NiCp2 adsorbed on bare C54-TiSi2(001), coverage 0.64 per nm², intact; r2SCAN+rVV10 (remark: partly dissociated, with a bond stretched by over 18%; the thin slab distorts; the surface is metastable, as it has a lower form; a bond of the surface opens); shortest adsorbate–surface Ni–Ti distance 2.56 angstrom; shortest adsorbate–surface C–Ti distance 2.39 angstrom; shortest adsorbate–surface Ni–Si distance 2.21 angstrom; shortest adsorbate–surface H–Ti distance 2.09 angstrom; largest-magnitude change in Ni-C bond length on adsorption (signed) 2.063 angstrom; largest Δr(C–C) upon adsorption 0.034 angstrom